Simulation summary

Task: estimate the r²SCAN result for Au8InGe2 in C2/m.
Answer: field gradient Vzz (In) -11.0 ×10²¹ V/m², field gradient's asymmetry (In) 0.34, quadrupole coupling size (In) 205 MHz, highest NQR line (In) 33.8 MHz, field gradient Vzz (Ge) -2.90 ×10²¹ V/m² and field gradient's asymmetry (Ge) 0.42

Q: What does r²SCAN give for Rh2HfIn in I4/mmm?
A: The permittivity at 633 nm (ε1) is 6.0 and the permittivity at 633 nm (ε2) is 19.